DFT results

one Sn atom on free-standing monolayer 1H-MoS2 with a vacancy of one Mo and all its six S neighbours by RPBE on r2SCAN+rVV10 geometries (remark: the same calculation in r2SCAN+rVV10 missed its lab check; the empty opening is metastable) => binding energy (at its deepest site, against the free atom, positive if bound) 6.60 eV, energy relative to an adatom on the pristine sheet (at its deepest site) -5.97 eV
single Bi atom on unsupported 1H-phase MoSe2 monolayer with a Mo vacancy and three of the Se atoms bonded to it also missing, cut from the upper face by RPBE on r2SCAN+rVV10 geometries (remark: the same calculation in r2SCAN+rVV10 missed its lab check) => binding energy (at its deepest site, against the free atom, positive if bound) 1.75 eV, energy relative to the free atom (at the transition state for passing through) -0.51 eV, energy relative to an adatom on the pristine sheet (at its deepest site) -1.79 eV, energy relative to an adatom on the pristine sheet (at the transition state for passing through) -0.55 eV
copper (Cu) (Fm-3m), complex of an interstitial N atom and a substitutional P_Cu defect, supercell of 108 sites, d_pair = 1.67 Å, no host neighbors in common, CN(N–Cu) = 4 by PBEsol on rescaled r2SCAN geometries (remark: not checked against measurements) => binding energy (positive if they attract) 0.448 eV
Cs atom adsorbed on free-standing graphene containing a divacancy with 4 N-for-C substitutions around its edge by r2SCAN+rVV10 (remark: this method missed its lab check) => binding energy (at its deepest site, against the free atom, positive if bound) 3.41 eV, energy relative to the free atom (at the transition state for passing through) 4.91 eV, energy relative to bulk Cs (at its deepest site) -2.63 eV, energy relative to bulk Cs (at the transition state for passing through) 5.69 eV, energy relative to an adatom on the pristine sheet (at its deepest site) -1.67 eV, energy relative to an adatom on the pristine sheet (at the transition state for passing through) 6.66 eV
single Mn adatom on suspended graphene with a 555-777 divacancy (3 pentagons, 3 heptagons) by RPBE on r2SCAN+rVV10 geometries (remark: the same calculation in r2SCAN+rVV10 missed its lab check) => binding energy (at its deepest site, against the free atom, positive if bound) 0.96 eV, energy relative to an adatom on the pristine sheet (at its deepest site) -1.19 eV
rhodium (Rh) (Fm-3m), complex formed by two interstitial oxygen atoms, supercell: 108 sites, separation: 2.23 Å, shared host neighbors: 2, Rh neighbors of each O: 4 by PBEsol on rescaled r2SCAN geometries (remark: not checked against measurements; the interaction reaches far, so further shells and periodic images may matter) => binding energy (positive if they attract) -0.210 eV
single Rh atom on freestanding pristine monolayer 1T-PtS2 by RPBE on r2SCAN+rVV10 geometries (remark: the same calculation in r2SCAN+rVV10 missed its lab check) => binding energy (at its deepest site, against the free atom, positive if bound) 2.61 eV
single Pt atom on suspended single-layer 1T-HfSe2 with one V_Se in the top face by r2SCAN+rVV10 (remark: this method missed its lab check) => binding energy (at its deepest site, against the free atom, positive if bound) 7.69 eV, energy relative to the free atom (at the transition state for passing through) -5.57 eV, energy relative to bulk Pt (at its deepest site) -1.58 eV, energy relative to bulk Pt (at the transition state for passing through) 0.54 eV, energy relative to an adatom on the pristine sheet (at its deepest site) -3.11 eV, energy relative to an adatom on the pristine sheet (at the transition state for passing through) -1.00 eV
single Sb atom on free-standing graphene with a six-atom vacancy (one ring removed) whose 6 edge atoms are substituted by O by rev-vdW-DF2 on r2SCAN+rVV10 geometries (remark: the same calculation in r2SCAN+rVV10 missed its lab check) => binding energy (at its deepest site, against the free atom, positive if bound) 0.21 eV, energy relative to the free atom (at the transition state for passing through) 0.89 eV, energy relative to an adatom on the pristine sheet (at its deepest site) -0.03 eV, energy relative to an adatom on the pristine sheet (at the transition state for passing through) 1.07 eV
one Ga atom adsorbed on suspended graphene with an SW(55-77) defect by RPBE on r2SCAN+rVV10 geometries (remark: the same calculation in r2SCAN+rVV10 missed its lab check) => binding energy (at its deepest site, against the free atom, positive if bound) 1.16 eV, energy relative to the free atom (at the transition state for passing through) 4.28 eV, energy relative to an adatom on the pristine sheet (at its deepest site) -0.68 eV, energy relative to an adatom on the pristine sheet (at the transition state for passing through) 4.76 eV
single Mn atom on freestanding monolayer h-BN with a tetravacancy (one N and its three nearest neighbours missing) by rev-vdW-DF2 on r2SCAN+rVV10 geometries (remark: the same calculation in r2SCAN+rVV10 missed its lab check) => binding energy (at its deepest site, against the free atom, positive if bound) 6.93 eV, energy relative to an adatom on the pristine sheet (at its deepest site) -6.77 eV
Al adatom on a free-standing 1H-WSe2 monolayer containing a single top-layer Se vacancy by r2SCAN+rVV10 (remark: this method missed its lab check) => binding energy (at its deepest site, against the free atom, positive if bound) 2.83 eV, energy relative to the free atom (at the transition state for passing through) 0.43 eV, energy relative to bulk Al (at its deepest site) 0.90 eV, energy relative to bulk Al (at the transition state for passing through) 4.16 eV, energy relative to an adatom on the pristine sheet (at its deepest site) -1.88 eV, energy relative to an adatom on the pristine sheet (at the transition state for passing through) 1.38 eV